First-principles data

Formula, Space group, Case, Theory, Result
PbGe, "Pmma, No. 51", -, HSE06, N(E) within ~0.2 eV of EF 0.216 states/eV per atom; mean Fermi speed 8.501 10⁵ m/s
1T-TiTe2, "P-3m1, No. 164", uniaxially strained by +0.5% along [1-100], HSE06+D3(BJ), "N(E) within ~0.2 eV of EF 0.321 states/eV per atom; mean Fermi speed 5.375 10⁵ m/s; strain-induced change in total energy 0.181 meV per atom; σ (uniaxial, tension positive) 0.495 GPa"
WTi3CN, "Amm2, No. 38", -, PBEsol, N(E) within ~0.2 eV of EF 0.514 states/eV per atom
YCu5Sb, P4/mmm, on the lattice of YPd5Sb, HSE06, N(E) within ~0.2 eV of EF 0.394 states/eV per atom
SrAg2Ga, "R-3m, No. 166", uniaxially strained by +0.8% along [1-100], BLYP, N(E) within ~0.2 eV of EF 0.516 states/eV per atom; mean Fermi speed 6.537 10⁵ m/s
ScPdAuSn, "F-43m, No. 216", -, WC, N(E) within ~0.2 eV of EF 0.417 states/eV per atom; mean Fermi speed 6.459 10⁵ m/s
Ta2AgAl, I4/mmm, -, HSE06, N(E) within ~0.2 eV of EF 0.401 states/eV per atom
β-Sn, I41/amd, +1.5% uniaxial strain along [100], MS-B86bl, N(E) within ~0.2 eV of EF 0.467 states/eV per atom; mean Fermi speed 13.01 10⁵ m/s
In2Al3N2Sb3, "R3m, No. 160", -, HSE06, N(E) within ~0.2 eV of EF 0.171 states/eV per atom
D03 Cu3Al, -, uniaxially strained by +1.5% along [111], r2SCAN, "N(E) within ~0.2 eV of EF 0.257 states/eV per atom; mean Fermi speed 12.16 10⁵ m/s; strain-induced change in total energy 2.299 meV per atom; σ (uniaxial, tension positive) 4.030 GPa"
V4InGeN2, "P-6m2, No. 187", -, r2SCAN, N(E) within ~0.2 eV of EF 0.790 states/eV per atom
TiGe2, I4/mmm, on the lattice of WGe2, PBEsol, N(E) within ~0.2 eV of EF 0.868 states/eV per atom; mean Fermi speed 4.378 10⁵ m/s